First-principles data

Q: What does r²SCAN+rVV10 give for TlSn2Cl5 (space group I4/mcm)?
A: The VB1–VB2 splitting is 0.05 eV.

Q: What does r2SCAN give for tetragonal ScHfIr$_2$ intermetallic (space group P4/mmm)?
A: The shear modulus μ is 78.3 GPa, the Young's modulus is 206 GPa, the negative ratio of transverse to axial strain is 0.32, the density ρ is 14.8 g/cc, the bulk modulus B is 185 GPa and the universal anisotropy index (5G_V/G$_R$ + K$_V$/K$_R$ − 6) is 0.10.

Q: What does r²SCAN+rVV10 shifted to the HSE06 gap give for monoclinic C$_{12}$H$_8$CuN$_4$O$_2$ (space group P2$_1$)?
A: The E$_{onset}$ (direct absorption, α = 1/μm) is 3.46 eV, the calculated energy difference ΔE (absorption onset minus band gap) is 0.33 eV, the E$_{onset}$ (direct absorption, α = 10/μm) is 3.99 eV, the direct absorption coefficient at 589 nm is 0.00 per μm and the ideal solar cell efficiency for a 0.5 μm thick absorber with direct absorption only is 1.2 %.

Q: What does r2SCAN give for monoclinic Cs$_2$H$_2$P$_2$O$_7$ (space group C2/c)?
A: The Cs 5p electron count per atom (filled states) is 6.0, the band center ε_5p − E$_{VBM}$ of occupied Cs states is -5.81 eV, the H 1s electron count per atom (filled states) is 0.4, the band center ε_1s − E$_{VBM}$ of occupied H states is -7.30 eV, the P 3p electron count per atom (filled states) is 1.1 and the band center ε_3p − E$_{VBM}$ of occupied P states is -4.96 eV.

Q: What does r²SCAN+rVV10 give for C6H10N18O2 (space group P-1)?
A: The electron effective mass m* is 12.00 m₀.

Q: What does r2SCAN give for tetragonal Ta$_2$MoZn intermetallic (space group P4/mmm)?
A: The Ta 5d electron count per atom (filled states) is 4.1, the mean energy of the filled tantalum 5d states measured from the Fermi level is -2.35 eV, the Mo 4d electron count per atom (filled states) is 5.4, the mean energy of the filled molybdenum 4d states measured from the Fermi level is -2.41 eV, the Zn 3d electron count per atom (filled states) is 9.9 and the mean energy of the filled zinc 3d states measured from the Fermi level is -7.44 eV.

Task: estimate the r2SCAN result for tetragonal protactinium dicarbide (PaC$_2$) (space group I4/mmm).
Answer: reflection dip wavelength λ$_{dip}$ 400 nm and reflectance at the dip 27 %

Q: What does r2SCAN give for Ge3Sb4O12 (space group I-43d)?
A: The electron density-of-states effective mass is 4.7 m₀, the effective density of states at the conduction band edge at 300 K is 2.5e+20 per cm³, the energy of the next conduction band above the lowest one is 0.00 eV, the hole effective mass is 3.7 m₀, the density-of-states mass m$_d$* for holes is 5.1 m₀ and the N$_v$ at 300 K is 2.9e+20 per cm³.